Computed values

r²SCAN predicts that tetragonal niobium trialuminide (No. 139) (D0₂₂ lattice under equibiaxial tension in (100), out-of-plane stress relaxed) (remark: past the first instability in r2SCAN) has an in-plane normal stress (along [010], at the highest stress, positive in tension) of 15.8 GPa, an in-plane normal stress (perpendicular to [010] in the plane, at the highest stress, positive in tension) of 19.7 GPa, a shortest Nb-Al distance (among the unstrained crystal's neighbours, at the highest stress) of 2.77 Å, a longest Nb-Al distance (among the unstrained crystal's neighbours, at the highest stress) of 3.24 Å, a shortest Al-Al distance (among the unstrained crystal's neighbours, at the highest stress) of 2.77 Å and a longest Al-Al distance (among the unstrained crystal's neighbours, at the highest stress) of 3.14 Å.